Calculated properties

Ge (P63/mmc), glide on (10-10) with slip vector 1/3[-12-10], between atomic planes 1.15 Å apart, between its closer planes / PBEsol on r2SCAN geometries (remark: not checked against measurements) / unstable stacking fault energy (also relaxed sideways): 1691 mJ/m²
HfSi2 (Cmcm), slip along [100] on the (001) plane, between atomic planes 1.82 Å apart, axes c < a < b / RPBE on r2SCAN geometries (remark: not checked against measurements) / unstable stacking fault energy (also relaxed sideways): 1209 mJ/m²
TaAl3 (I4/mmm), slip along [100] on the (010) plane, between atomic planes 1.92 Å apart / RPBE on r2SCAN geometries (remark: not checked against measurements) / unstable stacking fault energy (relaxed only along the normal): 1947 mJ/m²
SiC (F-43m), glide on (111) with slip vector 1/6[11-2], in the glide set / HSE06 on r2SCAN geometries (remark: not checked against measurements; the cell has little or no gap) / unstable stacking fault energy (relaxed only along the normal): 3145 mJ/m² / fault energy after the whole slip (relaxed only along the normal): 6.3 mJ/m²
Cu3Au (Pm-3m), glide on (111) with slip vector 1/2[1-10], between atomic planes 2.22 Å apart, under 3% tensile strain along the plane's normal, counting the work against that constant stress / PBEsol on r2SCAN geometries (remark: not checked against measurements) / unstable stacking fault energy (also relaxed sideways): 238 mJ/m²
Zr (P63/mmc), glide on (10-10) with slip vector 1/3[-12-10], under 3% compressive strain along the plane's normal, counting the work against that constant stress / r²SCAN (remark: not checked against measurements) / unstable stacking fault energy (relaxed only along the normal): 295 mJ/m² / fraction of the slip at the energy's maximum (relaxed only along the normal): 0.36 / greatest restoring stress (relaxed only along the normal): 4.17 GPa
AlN (P63mc), slip by 1/3[-12-10] on (10-10), between atomic planes 1.78 Å apart, under 2% compressive biaxial strain in the plane / PBEsol on r2SCAN geometries (remark: not checked against measurements) / unstable stacking fault energy (relaxed only along the normal): 2161 mJ/m²
InAs (P63mc), glide on (10-10) with slip vector 1/3[-12-10], between atomic planes 2.49 Å apart / HSE06 on r2SCAN geometries (remark: not checked against measurements; the cell has little or no gap) / unstable stacking fault energy (relaxed only along the normal): 899 mJ/m²
InN (P63mc), glide on (10-10) with slip vector 1/3[-12-10], between atomic planes 1.02 Å apart, between its closer planes / LDA on r2SCAN geometries (remark: not checked against measurements) / unstable stacking fault energy (relaxed only along the normal): 2390 mJ/m²
RuAl (Pm-3m), slip along [001] on the (110) plane / LDA on r2SCAN geometries (remark: not checked against measurements; the true top may lie between two points) / unstable stacking fault energy (also relaxed sideways): 1059 mJ/m²
ZrC (Fm-3m), glide on (111) with slip vector 1/2[1-10] / r²SCAN (remark: not checked against measurements) / unstable stacking fault energy (relaxed only along the normal): 3285 mJ/m² / fraction of the slip at the energy's maximum (relaxed only along the normal): 0.5 / greatest restoring stress (relaxed only along the normal): 30.88 GPa
Hf (P63/mmc), glide on (10-10) with slip vector 1/3[-12-10], under 3% tensile strain along the plane's normal, counting the work against that constant stress / RPBE on r2SCAN geometries (remark: not checked against measurements) / unstable stacking fault energy (relaxed only along the normal): 261 mJ/m²